First-principles data

According to HSE06-D3(BJ)//r2SCAN+rVV10, the reaction O-HfI3* + H2S → O-HfI2(SH)* + HI (co-reactant's ligand exchange; following O-H* + HfI4 → O-HfI3* + HI; the grafted Hf is bonded to one O and one OH of the surface) on hydroxylated (101) surface of α-cristobalite SiO2, 4.9 OH nm⁻², all single silanols (1.63 nm² supercell) (remark: not checked against measurements) has a precursor-state adsorption energy before reaction (negative = bound) of -0.61 eV, a reaction energy with both reactants and products at infinite separation of 0.58 eV, an energy change from the separated reactants to the separated products, at the energetically preferred site found of 0.50 eV, a product-complex energy relative to the separated reactants (products adsorbed, not yet desorbed) of 0.13 eV and an energy needed to release the adsorbed product into the gas phase of 0.45 eV. According to RPBE//r2SCAN+rVV10, the reaction NH3(g) → NH2* + H* (dissociative adsorption) at two neighbouring rebonded atoms at a step's foot (bare Si and bare Si) on clean vicinal Si(001)-2×1 with rebonded SB steps (4.73 nm² supercell) (remark: not checked against measurements; other bonds change too; the steps were kept buckled, though a level form with spins is lower in some methods) has a precursor-state adsorption energy before reaction (negative = bound) of -1.15 eV and a reaction energy with the separated reactants as the zero of energy, to the product of -1.90 eV.